Compound, System, Method, Remark, Distance from N to the nearest host atom [Å], Number of host atoms coordinating N
single N atom inserted into amorphous Ru37Ta37N26, "multi-cell average, minimum-energy site", r2SCAN, a learned potential made the glass, 2.01, 4.3
single N atom inserted into amorphous W64B20N16, "multi-cell average, minimum-energy site", r2SCAN, "a most stable site has a host atom moved to another place, and a lower one may have been missed; a learned potential made the glass", 2.04, 5